DFT results

Compound; Symmetry; System; Functional; Remark; Result
m-ZrO2; -; Cl–Ga defect pair (ClO–GaZr); HSE06; the host may rearrange around Cl_O–Ga_Zr(+4); "metastable transition level ε(+3/+4) measured from the VBM 1.07 eV; metastable transition level ε(+3/+4) measured down from the CBM 4.13 eV"
sapphire (Al2O3); -; C–vacancy defect pair (CAl–VO); HSE06; C_Al–v_O can rearrange into a lower defect; "metastable transition level ε(+1/+2) measured from the VBM 2.70 eV; metastable transition level ε(+1/+2) measured down from the CBM 5.40 eV; metastable transition level ε(0/+1) measured from the VBM 4.69 eV; metastable donor ionization energy (0/+1) 3.42 eV"
monoclinic HfO2; -; S–vacancy defect pair (SO–VO); r2SCAN; "S_O–v_O(+6) is lower with its parts further apart; S_O–v_O(+6) has rearranged away from the named sites; S_O–v_O(+6) may not be converged; the host may rearrange around S_O–v_O(+6); a level of S_O–v_O may be missing"; metastable transition level ε(+5/+6) measured from the VBM 0.34 eV
HfZrO4; Pc; La on Hf's site next to Si on Hf's site, an ordered alloy; r2SCAN; some electrons of La_Hf–Si_Hf(-3) may be the host's own; metastable transition level ε(-3/-2) measured from the VBM 4.46 eV